Simulation summary

1. gas-phase reaction HfPh(NMe2)3 → Hf(NMe2)3 + Ph: a collision-limit estimate on r2SCAN-D4//PBE0-D3(BJ) (remark: not checked against measurements) upper-limit estimate of log10(k_∞ / s⁻¹) at T = 200 °C -19.6, upper-limit estimate of log10(k_∞ / s⁻¹) at T = 300 °C -12.8, upper-limit estimate of log10(k_∞ / s⁻¹) at T = 400 °C -8.0
2. gas-phase reaction SiCl3(StBu) → SiCl3 + StBu: a collision-limit estimate on ωB97M-V//PBE0-D3(BJ) (remark: not checked against measurements) upper-limit estimate of log10(k_∞ / s⁻¹) at T = 200 °C -21.1, upper-limit estimate of log10(k_∞ / s⁻¹) at T = 300 °C -14.0, upper-limit estimate of log10(k_∞ / s⁻¹) at T = 400 °C -9.0
3. gas-phase reaction AlCl2(acac) → AlCl2 + acac, acac: acetylacetonato: a collision-limit estimate on ωB97M(2)//PBE0-D3(BJ) (remark: not checked against measurements) upper-limit estimate of log10(k_∞ / s⁻¹) at T = 200 °C -43.5, upper-limit estimate of log10(k_∞ / s⁻¹) at T = 300 °C -32.3, upper-limit estimate of log10(k_∞ / s⁻¹) at T = 400 °C -24.4
4. the gas-phase reaction Ti(NMe2)(OH)3 → Ti(OH)3 + NMe2: a collision-limit estimate on CCSD(T)//PBE0-D3(BJ) (remark: not checked against measurements) upper-limit estimate of log10(k_∞ / s⁻¹) at T = 200 °C -14.6, upper-limit estimate of log10(k_∞ / s⁻¹) at T = 300 °C -8.8, upper-limit estimate of log10(k_∞ / s⁻¹) at T = 400 °C -4.7
5. gas-phase reaction Ca(dmamp)2 → Ca(dmamp) + dmamp, dmamp: 1-dimethylamino-2-methyl-2-propoxo: a collision-limit estimate on ωB97M-V//PBE0-D3(BJ) (remark: not checked against measurements) upper-limit estimate of log10(k_∞ / s⁻¹) at T = 200 °C -30.7, upper-limit estimate of log10(k_∞ / s⁻¹) at T = 300 °C -21.7, upper-limit estimate of log10(k_∞ / s⁻¹) at T = 400 °C -15.4
6. gas-phase reaction Zn(iPrCp)2 → Zn(iPrCp) + iPrCp: a collision-limit estimate on PBE0-D3(BJ) (remark: not checked against measurements) upper-limit estimate of log10(k_∞ / s⁻¹) at T = 200 °C -5.3, upper-limit estimate of log10(k_∞ / s⁻¹) at T = 300 °C -0.6, upper-limit estimate of log10(k_∞ / s⁻¹) at T = 400 °C 2.8
7. gas-phase reaction ZrBr(OMe)3 → ZrBr(OMe)2 + OMe: a collision-limit estimate on ωB97M-V//PBE0-D3(BJ) (remark: not checked against measurements) upper-limit estimate of log10(k_∞ / s⁻¹) at T = 200 °C -32.5, upper-limit estimate of log10(k_∞ / s⁻¹) at T = 300 °C -23.4, upper-limit estimate of log10(k_∞ / s⁻¹) at T = 400 °C -17.0
8. gas-phase reaction Ta(NtBu)Me3 → Ta(NtBu)Me2 + Me: a collision-limit estimate on CCSD(T)//PBE0-D3(BJ) (remark: not checked against measurements) upper-limit estimate of log10(k_∞ / s⁻¹) at T = 200 °C -18.5, upper-limit estimate of log10(k_∞ / s⁻¹) at T = 300 °C -12.0, upper-limit estimate of log10(k_∞ / s⁻¹) at T = 400 °C -7.5
9. gas-phase reaction IrCp(C2Me2)(CO) → IrCp(CO) + butyne, C2Me2: 2-butyne, butyne: 2-butyne: a collision-limit estimate on r2SCAN-D4//PBE0-D3(BJ) (remark: not checked against measurements; a ground state's spin is unsure) upper-limit estimate of log10(k_∞ / s⁻¹) at T = 200 °C -6.4, upper-limit estimate of log10(k_∞ / s⁻¹) at T = 300 °C -1.8, upper-limit estimate of log10(k_∞ / s⁻¹) at T = 400 °C 1.3
10. gas-phase reaction Ge(thd)2 → Ge(thd) + thd, thd: 2,2,6,6-tetramethyl-3,5-heptanedionato: a collision-limit estimate on PBE0-D3(BJ) (remark: not checked against measurements) upper-limit estimate of log10(k_∞ / s⁻¹) at T = 200 °C -17.0, upper-limit estimate of log10(k_∞ / s⁻¹) at T = 300 °C -10.2, upper-limit estimate of log10(k_∞ / s⁻¹) at T = 400 °C -5.4
11. gas-phase reaction Sn(OH)3 → Sn(OH)2 + OH: a collision-limit estimate on PBE0-D3(BJ) (remark: not checked against measurements) upper-limit estimate of log10(k_∞ / s⁻¹) at T = 200 °C -3.0, upper-limit estimate of log10(k_∞ / s⁻¹) at T = 300 °C 0.4, upper-limit estimate of log10(k_∞ / s⁻¹) at T = 400 °C 2.8
12. the gas-phase reaction SiCl2(OH)2 → SiCl2(OH) + OH: a collision-limit estimate on r2SCAN-D4//PBE0-D3(BJ) (remark: not checked against measurements) upper-limit estimate of log10(k_∞ / s⁻¹) at T = 200 °C -39.2, upper-limit estimate of log10(k_∞ / s⁻¹) at T = 300 °C -29.1, upper-limit estimate of log10(k_∞ / s⁻¹) at T = 400 °C -22.0